Calculated properties

Formula & Symmetry & Case & Functional & Remark & Result \\
\hline
gaseous MgH(vinyl) & - & name: hydrido(vinyl)magnesium & G0W0@ωB97X-D3(BJ)//ωB97X-D3(BJ) & not checked against measurements & binding energy of occupied level 2, counted from the highest, with levels of like energy grouped 9.9 eV; binding energy of occupied level 3, counted from the highest, with levels of like energy grouped 10.9 eV; binding energy of occupied level 4, counted from the highest, with levels of like energy grouped 13.5 eV; binding energy of occupied level 5, counted from the highest, with levels of like energy grouped 15.2 eV; binding energy of occupied level 6, counted from the highest, with levels of like energy grouped 18.3 eV; binding energy of occupied level 7, counted from the highest, with levels of like energy grouped 23.5 eV \\
a-InZnO (In:Zn = 1:3) & - & O atom (bonded to 3 In; 2.91 Å from the defect) at an O vacancy holding two H (charge +2; as one H on metal and a hydroxyl; the missing O was bonded to 1 In and 3 Zn; nearest metals In at 1.9 Å, Zn at 2.2 Å, Zn at 2.2 Å, Zn at 2.3 Å and In at 3.3 Å) & r²SCAN & such values missed their lab check; a learned potential made the glass & nuclear quadrupole coupling constant C_Q of ¹⁷O 4.70 MHz; asymmetry parameter of the nuclear quadrupole interaction 0.68 \\
breaking of the Si-N bond by H2PO4⁻(aq) in SiN_x modeled as the cluster Si(NH2)F2-NHSiH3 & - & with 3 extra explicit water molecules and 1 M etchant, via an associative route & LC-ωPBE-D3(BJ)/SMD//B3LYP-D4 & this method missed its lab check; probably overstates the barrier, as another protonated group would leave first; ωB97M-V's Si-N barriers are far below those from measured etch rates & maximum Gibbs energy rise from the reactants or any minimum to a later transition state at 25 °C 37.6 kJ mol⁻¹; lg(k/s⁻¹) per bond from Eyring theory at 25 °C and c(etchant) = 1 mol/L 6.2 \\
gaseous W(CO)4 & - & name: tetracarbonyltungsten & G0W0@ωB97X-D3(BJ)//ωB97X-D3(BJ) & not checked against measurements & binding energy of occupied level 7, counted from the highest, with levels of like energy grouped 15.8 eV; binding energy of occupied level 8, counted from the highest, with levels of like energy grouped 16.2 eV; binding energy of occupied level 9, counted from the highest, with levels of like energy grouped 18.1 eV; binding energy of occupied level 10, counted from the highest, with levels of like energy grouped 18.7 eV; binding energy of occupied level 11, counted from the highest, with levels of like energy grouped 19.1 eV; binding energy of occupied level 12, counted from the highest, with levels of like energy grouped 33.6 eV \\
gas-phase ligand exchange between Al(CH3)2Cl and SiCl(CH3)3 to form Al(CH3)Cl2 and Si(CH3)4 & - & - & transition-state theory with Eckart tunneling on PBE0-D3(BJ)//ωB97X-D3(BJ) & not checked against measurements & log10 k at 100 °C (high-pressure limit, k in cm³ molecule⁻¹ s⁻¹) -27.2; log10 k at 200 °C (high-pressure limit, k in cm³ molecule⁻¹ s⁻¹) -24.7; log10 k at 300 °C (high-pressure limit, k in cm³ molecule⁻¹ s⁻¹) -23.1; log10 k at 400 °C (high-pressure limit, k in cm³ molecule⁻¹ s⁻¹) -21.9 \\
a-InZnO (In:Zn = 1:2) & - & H atom (of a hydroxyl; nearest O at 0.987 and 1.78 Å; its O has Zn at 2.00 Å (which has 5 O), In at 2.15 Å (5 O)) at an O vacancy holding two H (charge +2; as one H on metal and a hydroxyl; the missing O was bonded to 2 In and 1 Zn; nearest metals Zn at 1.9 Å, In at 2.0 Å, In at 2.0 Å, In at 3.2 Å and Zn at 3.9 Å) & HSE06 on r2SCAN geometries & such values missed their lab check, which had only other elements; a learned potential made the glass & ²H quadrupole coupling constant C_Q 0.227 MHz; asymmetry parameter of the nuclear quadrupole interaction 0.01 \\
cubic diindium trioxide & - & zinc-for-indium substitution neighboring a zinc-for-indium substitution, charge -1, spin 1/2, on the In site with 6 O at a mean 2.18 Å and the In site with 6 O at a mean 2.19 Å, about C1 symmetry, nucleus: In with 6 O at 2.14 to 2.25 Å, 2.25 Å from the atom with the most spin & r2SCAN on HSE06 geometries & this charge is never the stable one; the isotropic part lacks core polarization & isotropic hyperfine coupling constant a_iso for ¹¹⁵In -136 MHz; anisotropic ¹¹⁵In hyperfine interaction constant b (A∥ = a + 2b) -2.78 MHz \\
Ca,W-codoped polar orthorhombic HfO2 (Pca2₁) with 3.12% Ca and 3.12% W on the cation sites & - & unstressed, disorder represented by a single Hf30CaWO64 quasirandom cell & r2SCAN+rVV10 & not checked against measurements & ε_∞ (mean) 4.78 \\
the reaction Co(CH2CHCH2)(CO)3(g) + 3/8 (CH3)3CNH2(g) → Co(s) + 3/8 CH3C(CH2)NH2(g) + 13/8 CH2CCH2(g) + 3/2 CO2(g) & - & - & optB88-vdW//rev-vdW-DF2 & this method missed its lab check, putting depositions too far uphill & electronic energy change of the reaction, ΔE 1.85 eV; thermodynamic driving force as ΔG of reaction at 200 °C, each gas at 1 bar 0.30 eV; thermodynamic driving force as ΔG of reaction at 300 °C, each gas at 1 bar 0.01 eV; thermodynamic driving force as ΔG of reaction at 400 °C, each gas at 1 bar -0.28 eV \\
α-cristobalite SiO2(101), single-silanol coverage 4.9 OH/nm² & - & one impact of a neutral 50 eV Ar atom, θ_i = 0°, b = 0.60 Å from H at +0.1 Å and 1.31 Å from O at −0.3 Å relative to the top, T_slab = 0 K, at max force on the projectile & r²SCAN & not checked against measurements; one trajectory, not a mean & P.E. w.r.t. the resting slab and a non-interacting projectile 27.18 eV \\
titanium monoaluminide & P4/mmm, #123 & Cl at a vacancy trap on the Al sublattice, Cl with 4 Ti and 4 Al neighbors, incl. vacancy formation, μ_Cl from HCl with H2 released, μ_Al from pure Al & PBEsol on rescaled r2SCAN geometries & not checked against measurements; run without spin, though r2SCAN would give the crystal moments & solution energy without ZPE correction 2.13 eV; E_sol incl. r2SCAN ZPE 2.13 eV \\
gaseous SnOI & - & name: iodooxotin & G0W0@ωB97X-D3(BJ)//ωB97X-D3(BJ) & not checked against measurements & binding energy of occupied level 1, counted from the highest, with levels of like energy grouped 9.6 eV; binding energy of occupied level 2, counted from the highest, with levels of like energy grouped 9.7 eV; binding energy of occupied level 3, counted from the highest, with levels of like energy grouped 10.0 eV; binding energy of occupied level 4, counted from the highest, with levels of like energy grouped 10.1 eV; binding energy of occupied level 5, counted from the highest, with levels of like energy grouped 10.3 eV; binding energy of occupied level 6, counted from the highest, with levels of like energy grouped 11.3 eV \\
polar orthorhombic (space group No. 29) HfO2 co-substituted with Al (3.12% of cation sites) and Y (3.12% of cation sites) plus compensating O-site vacancies (1.56% of O sites) & - & unstressed, disorder represented by a single Hf30AlYO63 quasirandom cell & r²SCAN & not checked against measurements & lattice parameter a 5.257 angstrom; b-axis lattice parameter 5.038 angstrom; unit-cell dimension along the c axis 5.077 angstrom \\
amorphous InGaZnO_x (In/Ga/Zn molar ratio 1/3/6) & - & O atom (bonded to 1 In, 1 Ga and 1 Zn at 1.82 to 2.06 Å) (the 2nd highest in coupling of 3 such), defect-free, melt-quenched sample 7 & HSE06 on r2SCAN geometries & such values missed their lab check; a learned potential made the glass & nuclear quadrupole coupling constant C_Q of ¹⁷O 5.66 MHz \\
otherwise chlorine-covered germanium (001)-(2×1) surface & - & reaction Si3H8(g) → SiH(SiH3)2* + H* (dissociative adsorption) at the two atoms of one dimer (bare Ge and bare Ge), surface supercell of 2.56 nm² & HSE06-D3(BJ)//r2SCAN+rVV10 & not checked against measurements & E_ads before reaction (negative = bound) -1.08 eV; reaction energy ΔE, separated reactants → product -2.06 eV \\
tungsten monocarbide & P-6m2, #187 & helium diffusing interstitially & PBEsol on rescaled r2SCAN geometries & not checked against measurements & classical energy barrier to three-dimensional migration (no ZPE) 1.81 eV; 3D diffusion barrier with r2SCAN zero-point correction 1.79 eV \\